Simulation summary

NiAl6Si2 (P-62m) | r2SCAN meta-GGA | occupation n_3d per Ni atom: 8.9 | occupied Ni 3d band centre relative to E_F: -3.15 eV | occupation n_3p per Al atom: 2.0 | occupied Al 3p band centre relative to E_F: -5.05 eV | occupation n_3p per Si atom: 3.1 | occupied Si 3p band centre relative to E_F: -4.10 eV
CuFe2S4 (R3m) | r2SCAN meta-GGA | occupation n_3d per Cu atom: 9.6 | centroid of the occupied Cu 3d PDOS (E_VBM = 0): -2.80 eV | occupation n_3d per Fe atom: 6.5 | centroid of the occupied Fe 3d PDOS (E_VBM = 0): -2.84 eV | occupation n_3p per S atom: 4.6 | centroid of the occupied S 3p PDOS (E_VBM = 0): -4.29 eV
CeAsO3 (P21/m) | r2SCAN+U | occupation n_5d per Ce atom: 1.1 | centroid of the occupied Ce 5d PDOS (E_VBM = 0): -4.62 eV | occupation n_4f per Ce atom: 1.2 | centroid of the occupied Ce 4f PDOS (E_VBM = 0): -0.25 eV | occupation n_4s per As atom: 1.2 | centroid of the occupied As 4s PDOS (E_VBM = 0): -8.55 eV
CsCaAlTe3 (Cmcm) | r2SCAN+rVV10 | occupation n_5p per Cs atom: 6.0 | centroid of the occupied Cs 5p PDOS (E_VBM = 0): -8.49 eV | occupation n_3p per Al atom: 1.9 | occupation n_5s per Te atom: 1.8 | centroid of the occupied Te 5s PDOS (E_VBM = 0): -10.41 eV | occupation n_5p per Te atom: 4.9